Calculated properties

Ru$_2$Y$_5$O$_{12}$ [C2/m, No. 12] by r2SCAN meta-GGA => formation energy -3.01 eV per atom
PbWTi$_2$ [P4/nmm, No. 129] by DFT (PBEsol) => density 10.50 g/cm³, energy above competing phases 150 meV/atom, states at Fermi level 1.10 per eV per atom
Sr$_5$O$_4$Te [I$\bar{4}$, No. 82] by r2SCAN meta-GGA => magnetic moment 0.00 μB per atom
Zn$_9$CuS$_9$I [Pmc2$_1$, No. 26] by r2SCAN+rVV10 => mean surface energy of the equilibrium shape 0.33 J/m², share of the equilibrium shape on its main form of face 67 %, flatness of the equilibrium shape 3.6, formation energy of a 5 nm particle -0.793 eV per atom
Co$_7$GeN [F$\bar{4}$3m, No. 216] by r2SCAN meta-GGA => bulk modulus 228 GPa
CoLa$_8$Te$_7$ [Fm$\bar{3}$m, No. 225] by r2SCAN+rVV10 => bulk modulus 56 GPa
Ra2OsO6 [Fm-3m] by r2SCAN meta-GGA => mean surface energy of the equilibrium shape 0.31 J/m², share of the equilibrium shape on its main form of face 100 %, flatness of the equilibrium shape 1, elongation of the equilibrium shape 1, sphericity of the equilibrium shape 0.85, formation energy of a 5 nm particle -1.992 eV per atom
LaB$_3$N$_4$ [P$\bar{6}$2c, No. 190] by HSE06 hybrid DFT => calculated least direct gap 2.68 eV, calculated band gap with spin-orbit coupling 2.64 eV
CoBa$_3$O$_5$ [I4/mcm, No. 140] by r2SCAN+U => volume 17.2 Å³ per atom
Ta$_2$Zn$_4$O$_9$ [P$\bar{3}$c1, No. 165], (10$\bar{1}$4) surface plane by r2SCAN meta-GGA => surface energy 1.04 J/m²
Sn$_7$Ge$_9$O$_{24}$ [R3, No. 146] by r2SCAN meta-GGA => volume 15.2 Å³ per atom
Ti$_2$Sc$_3$Si$_3$ [P6$_3$/mcm, No. 193] by r2SCAN meta-GGA => volume 17.7 Å³ per atom
BiLi$_7$Se$_2$ [I4/mmm, No. 139] by r2SCAN meta-GGA => bulk modulus 32 GPa
GaNiSi [P4/nmm, No. 129] by r2SCAN meta-GGA => formation energy -0.38 eV per atom
Al$_4$Co$_5$Ge$_2$ [P$\bar{3}$m1, No. 164] by r2SCAN meta-GGA (remark: the magnetic order is undecided) => magnetic moment 0.00 μB per atom
Cu3Cd2Zn2Al3Te8Se2 [C2], interstitial H by r2SCAN, against HSE06's band edges => defect's donor level, below the conduction-band bottom 0.99 eV, defect's acceptor level, above the valence-band top 0.69 eV, defect's deepest level, from the nearer band edge 0.69 eV, formation energy of interstitial H⁺ at the valence-band top 1.21 eV
Ti$_4$O$_5$ [I4/m, No. 87] by r2SCAN meta-GGA => magnetic moment 0.00 μB per atom
GeSeS [P21/c] by r2SCAN+D4 => shear modulus 10 GPa, Young's modulus 24 GPa
MgSc$_8$S$_{14}$H$_6$Se$_2$ [C2, No. 5] by HSE06 hybrid DFT => calculated band gap 2.77 eV
V$_2$MgRb$_2$Cs$_4$PoO$_8$ [P$\bar{3}$m1, No. 164], N$_{O}$ by r2SCAN, against HSE06's band edges => dopant acceptor level above the valence-band top 0.35 eV, defect's deepest level, from the nearer band edge 0.35 eV
scheelite holmium vanadate, ion: H, by: interstitial, directions: 3 by HSE06 (on a learned potential's structures, which DFT didn't relax again where its forces were small, with any size correction from that potential's own relaxations, and in HSE06's lattice) => migration barrier for interstitial H in all three directions, by HSE06 0.61 eV
La$_2$Si$_3$O$_9$ [P6$_3$/m, No. 176] by HSE06 hybrid DFT => calculated least direct gap 6.32 eV
thallium bismuth disulfide (TlBiS$_2$) [R$\bar{3}$m, No. 166] by GLLB-SC => calculated excess of the least direct gap over the band gap in GLLB-SC 0.00 eV
Nb$_8$Ba$_8$K$_8$TeS$_{31}$ [Pm, No. 6] by HSEsol => formation energy -1.57 eV per atom
Se$_5$S [C2, No. 5], (201) surface plane by r2SCAN+rVV10 (remark: may be polar) => surface energy 0.22 J/m²
InMo$_6$Ta$_6$Mg$_4$GeC$_9$ [Cm, No. 8], (001) surface plane by the study of adsorption in HSE06+D4 (starting from r2SCAN's structures) => adsorption energy of C by HSE06+D4 3.13 eV
Sc5ZrN4 [P2/m], (11-2) surface by r2SCAN+rVV10 => surface energy 1.60 J/m²
Sr5Pt2Zn5 [C2/m] by r2SCAN meta-GGA => bulk modulus 35 GPa
AlFe$_2$W$_8$ [P4/nmm, No. 129] by r2SCAN meta-GGA (remark: the magnetic order is undecided) => magnetic moment 0.40 μB per atom
KNaMgSnSe4 [P422] by r2SCAN+rVV10 => mean surface energy of the equilibrium shape 0.38 J/m², share of the equilibrium shape on its main form of face 39 %, flatness of the equilibrium shape 1, elongation of the equilibrium shape 2.39, sphericity of the equilibrium shape 0.87, formation energy of a 5 nm particle -1.015 eV per atom
TaSr$_2$Na$_3$O$_6$ [C2/m, No. 12], (131) surface plane by r2SCAN meta-GGA => adsorption energy of whole H2 in r2SCAN -0.11 eV
HgK$_2$Te [Fm$\bar{3}$m, No. 225] by DD-r2SCANH with spin-orbit coupling => calculated band gap 2.57 eV